At the r²SCAN level, U4Ru7As6 (space group Im-3m) shows an abs(m_spin) on U (SOC) of 1.75 μ_B.